DFT results

Crystal	Symmetry	Case	Functional	Remark	Effective mass of electrons [m0]
GeSi2N4	No. 9	+1% (001) biaxial strain	PBEsol+D3(BJ)	-	0.49
ordered Ge0.125Si0.875	No. 38	-	DFT (LDA)	doubtful	0.32
cubic barium chloride	-	ε = +1.5% along [001], all other strain components zero	PBE+D3(BJ)	-	0.35
Ba2HgO3	No. 15	-	DFT-PBE	-	0.44
GeSc2Se2Te2	No. 119	+2% (001) biaxial strain, out-of-plane dimension fixed	DFT-PBE	-	0.52
KAsO2 (potassium arsenite)	No. 166	-	DFT-PBEsol	-	0.37
NaLiHfMoO6	No. 146	-	DFT-PBEsol	doubtful	1.07
CuCrS2 (copper chromium disulfide)	No. 166	-	DFT-PBEsol	doubtful	0.79